{"compound": "clean C54-TiSi2(001) slab", "system": "surface Ti atom (bonded to H and 8 Si; 0.1 Å below the adsorbate-free surface's top heavy atom) beside reacted AlHMe2 (split into C2H6Al (on Si and Ti) and H (on Si and Ti)), coverage 0.64 per nm²", "method": "PBEsol ΔSCF on r²SCAN+rVV10 geometries", "remark": "its lab check passed, but had no case like this; the thin slab distorts; the surface is metastable, as it has a lower form; its calibration, in a metal, may not carry over; other products may be lower", "Ti 2p3/2 core-level binding energy relative to EF (calibrated against one experimental peak) [eV]": 453.68}
{"compound": "clean TiN(100) surface", "system": "surface Ti atom (bonded to 5 N, and to Si of the adsorbate; level with the adsorbate-free surface's top heavy atom) beside the adsorbed product of the step SiH4 → SiH3* + H*, coverage 0.86 per nm²", "method": "r²SCAN ΔSCF on r²SCAN+rVV10 geometries", "remark": "its lab check passed, but had no case like this; the program warned about the relaxation's electronic state; its calibration, in a metal, may not carry over; the product may have lower forms", "Ti 2p3/2 core-level binding energy relative to EF (calibrated against one experimental peak) [eV]": 454.88}
{"compound": "bare TiO2 anatase (101) surface", "system": "surface Ti atom (bonded to 5 O, and to I of the adsorbate; 0.8 Å below the adsorbate-free surface's top heavy atom; one of 3 alike) beside intact adsorbed HfI4, coverage 0.86 per nm²", "method": "r²SCAN ΔSCF on r²SCAN+rVV10 geometries", "remark": "its lab check passed, but had no case like this; its calibration, in a metal, may not carry over; less sure, as electrons probably drifted into a level that the hole pulls down; less sure for a transition metal in a compound", "binding energy Eb of the titanium 2p3/2 level with respect to the vacuum level of the surface without adsorbates (calibrated to one measured line) [eV]": 462.93}
{"compound": "hydroxylated monoclinic ZrO2(-111), with 4.5 bridging OH per nm²", "system": "Ti atom (bonded to 4 N, and to O of the surface) of intact adsorbed Ti(NMe2)4, coverage 0.75 per nm²", "method": "r²SCAN ΔSCF on r²SCAN+rVV10 geometries", "remark": "its lab check passed, but had no case like this; its calibration, in a metal, may not carry over; a bond of the surface opens; less sure for a transition metal in a compound", "binding energy Eb of the titanium 2p3/2 level with respect to the vacuum level of the surface without adsorbates (calibrated to one measured line) [eV]": 460.90}
{"compound": "clean Ti(0001)", "system": "surface Ti atom (bonded to 9 Ti, and to Cl and Hf of the adsorbate; 0.1 Å above the adsorbate-free surface's top heavy atom; one of 4 alike) beside reacted HfCl4 (split into Cl2Hf (on Ti) and 2 × Cl (on Ti)), coverage 0.84 per nm²", "method": "PBEsol ΔSCF on r²SCAN+rVV10 geometries", "remark": "its lab check passed, but had no case like this; other products may be lower", "Ti 2p3/2 core-level binding energy relative to EF (calibrated against one experimental peak) [eV]": 453.73, "Ti 2p3/2 chemical shift referenced to the substrate's own Ti 2p3/2 line [eV]": 0.00}